compound; symmetry; case; functional; remark; result
purple gold; Fm3̄m, no. 225; isolated 0.69 nm thick (111) slab, 6-atomic-layer slab, both surfaces Al-terminated, unrelaxed spacing of 0.87 Å to the subsurface Au layer, T = 300 K, transport along [101̄]; PBEsol + non-self-consistent spin-orbit coupling on rescaled r2SCAN geometries; not checked against measurements; "width-normalised Sharvin conductance G_Sh/W 7.23 G₀/nm; ballistic conductance per unit area 0.808 ×10¹⁵ S/m²; ballistic conductance per area normalized to the bulk value 1.21; σ/σ_bulk in the constant relaxation time approximation with τ = τ_bulk 0.794"
tungsten monocarbide; P6̄m2, no. 187; isolated 1.28 nm thick (0001) slab, 9 atomic layers thick, W-terminated top and bottom, top side covered with 6.8 ordered N adatoms per nm², current in the [112̄0] direction at 300 K; PBEsol on rescaled r2SCAN geometries; not checked against measurements; "width-normalised Sharvin conductance G_Sh/W 8.13 G₀/nm; ballistic conductance per unit area 0.495 ×10¹⁵ S/m²; ballistic conductance per area normalized to the bulk value 1.63; σ/σ_bulk in the constant relaxation time approximation with τ = τ_bulk 1.38; ballistic conductance normalized to the clean-film value in the same crystallographic direction 1.16"
Os₂Al₃ intermetallic; I4/mmm, no. 139; isolated 2.83 nm thick (001) slab, 20-atomic-layer slab, both surfaces Al-terminated, unrelaxed spacing of 1.26 Å to the subsurface Os layer, T = 300 K, transport along [010]; PBEsol + non-self-consistent spin-orbit coupling on rescaled r2SCAN geometries; not checked against measurements; "ballistic conductance per unit width for a Fermi level shift of -0.2 eV 29.0 G₀/nm; ballistic conductance per unit width for a Fermi level shift of -0.1 eV 24.2 G₀/nm; ballistic conductance per unit width for a Fermi level shift of +0.1 eV 17.3 G₀/nm; ballistic conductance per unit width for a Fermi level shift of +0.2 eV 14.7 G₀/nm"
palladium monosilicide; Pnma, no. 62; isolated 0.84 nm thick (100) slab, 12-atomic-layer slab, both surfaces Si-terminated, unrelaxed spacing of 0.97 Å to the subsurface Pd layer, T = 300 K, transport along [001]; RPBE on rescaled r2SCAN geometries; not checked against measurements; "ballistic conductance per unit width for a Fermi level shift of -0.2 eV 3.51 G₀/nm; ballistic conductance per unit width for a Fermi level shift of -0.1 eV 2.76 G₀/nm; ballistic conductance per unit width for a Fermi level shift of +0.1 eV 2.96 G₀/nm; ballistic conductance per unit width for a Fermi level shift of +0.2 eV 4.11 G₀/nm"
Cu₃Al intermetallic; Pmmn, no. 59; isolated 1.47 nm thick (100) slab, [001] transport at 300 K, 7 atomic layers, axes labelled so that a is shorter than b; PBEsol on rescaled r2SCAN geometries; not checked against measurements; "width-normalised Sharvin conductance G_Sh/W 16.9 G₀/nm; ballistic conductance per unit area 0.894 ×10¹⁵ S/m²; ballistic conductance per area normalized to the bulk value 0.934; σ/σ_bulk in the constant relaxation time approximation with τ = τ_bulk 0.855"
copper dialuminide; I4/mcm, no. 140; isolated 1.12 nm thick (101) slab, 18-atomic-layer slab, both surfaces Al-terminated, unrelaxed spacing of 0.34 Å to the subsurface Cu layer, ordered F adlayer (4.3 atoms/nm²) on the top surface, T = 300 K, transport along [010]; RPBE on rescaled r2SCAN geometries; not checked against measurements; "width-normalised Sharvin conductance G_Sh/W 7.28 G₀/nm; ballistic conductance per unit area 0.492 ×10¹⁵ S/m²; ballistic conductance per area normalized to the bulk value 0.522; σ/σ_bulk in the constant relaxation time approximation with τ = τ_bulk 0.306"
W2N; I41/amd; free-standing 0.39 nm thick (001) film, 6 atomic layers, both faces W-terminated and cut 0.14 Å above the next N layer, 300 K, current along the more conductive in-plane <100> axis; RPBE on rescaled r2SCAN geometries; not checked against measurements; "ballistic conductance per unit width for a Fermi level shift of -0.2 eV 3.32 G₀/nm; ballistic conductance per unit width for a Fermi level shift of -0.1 eV 3.40 G₀/nm; ballistic conductance per unit width for a Fermi level shift of +0.1 eV 5.55 G₀/nm; ballistic conductance per unit width for a Fermi level shift of +0.2 eV 5.87 G₀/nm"
zirconium mononitride; Fm3̄m, no. 225; isolated 2.29 nm thick (100) slab, 10-monolayer film, J ∥ [011], 300 K; r2SCAN meta-GGA; not checked against measurements; "ballistic conductance per unit width for a Fermi level shift of -0.2 eV 28.3 G₀/nm; ballistic conductance per unit width for a Fermi level shift of -0.1 eV 29.5 G₀/nm; ballistic conductance per unit width for a Fermi level shift of +0.1 eV 31.4 G₀/nm; ballistic conductance per unit width for a Fermi level shift of +0.2 eV 31.6 G₀/nm"
dimolybdenum nitride; I4₁/amd, no. 141; isolated 1.12 nm thick (101) slab, 18-atomic-layer slab, Mo-terminated on both sides, unrelaxed spacing of 0.94 Å to the subsurface Mo/N layer, T = 300 K, transport along [11̄1̄]; r2SCAN meta-GGA; not checked against measurements; "width-normalised Sharvin conductance G_Sh/W 5.43 G₀/nm; ballistic conductance per unit area 0.374 ×10¹⁵ S/m²; ballistic conductance per area normalized to the bulk value 0.420; σ/σ_bulk in the constant relaxation time approximation with τ = τ_bulk 0.186"
osmium; P6₃/mmc, no. 194; isolated 0.65 nm thick (0001) slab, 3 atomic layers thick, top surface covered by an ordered oxygen overlayer at 7.7 atoms nm⁻², T = 300 K, current ∥ [112̄0]; PBEsol on rescaled r2SCAN geometries; not checked against measurements; "ballistic conductance per unit width for a Fermi level shift of -0.2 eV 7.69 G₀/nm; ballistic conductance per unit width for a Fermi level shift of -0.1 eV 7.71 G₀/nm; ballistic conductance per unit width for a Fermi level shift of +0.1 eV 8.00 G₀/nm; ballistic conductance per unit width for a Fermi level shift of +0.2 eV 7.15 G₀/nm"
ditantalum silicide; I4/mcm, no. 140; isolated 0.39 nm thick (101) slab, 6-atomic-layer slab, both surfaces Ta-terminated, unrelaxed spacing of 0.34 Å to the subsurface Si layer, T = 300 K, transport along [010]; PBEsol + non-self-consistent spin-orbit coupling on rescaled r2SCAN geometries; not checked against measurements; "ballistic conductance per unit width for a Fermi level shift of -0.2 eV 4.09 G₀/nm; ballistic conductance per unit width for a Fermi level shift of -0.1 eV 3.74 G₀/nm; ballistic conductance per unit width for a Fermi level shift of +0.1 eV 3.32 G₀/nm; ballistic conductance per unit width for a Fermi level shift of +0.2 eV 2.80 G₀/nm"
osmium monosilicide; Pm3̄m, no. 221; isolated 0.42 nm thick (111) slab, 5 atomic planes, both outermost planes Si, [12̄1] transport at 300 K; r2SCAN meta-GGA; not checked against measurements; "width-normalised Sharvin conductance G_Sh/W 4.92 G₀/nm; ballistic conductance per unit area 0.899 ×10¹⁵ S/m²; ballistic conductance per area normalized to the bulk value 1.94; σ/σ_bulk in the constant relaxation time approximation with τ = τ_bulk 1.05"